Computed values

α-CuGaO2 (01-12) surface | r2SCAN+rVV10 | ionization energy 4.94 eV
massicot (PbO), (100) face | r2SCAN+rVV10 | ionization energy 5.00 eV
LiSrSF (P4/nmm), (102) surface | r²SCAN | ionization energy 4.56 eV
In3SnBr5 (indium tin bromide) (P-1, triclinic), (001) face | r2SCAN+rVV10 | ionization energy 5.11 eV